First-principles data

In the lab, Ti2Ca3O7 (Cmc21) shows a formation enthalpy of -3950.5 kJ/mol, or -3.412 eV/atom (298 K). r2SCAN predicts that Ti2Ca3O7 (I4/mmm, no. 139) has an energy of formation of -3.4 eV per atom.